Computed values

Calculations on TiO2 (space group Fd-3m, no. 227) with hybrid DFT (HSE06) yield a computed Eg of 3.3 eV. In experiments on TiO2 (anatase, I41/amd), the band gap is 3.2 eV (bulk value).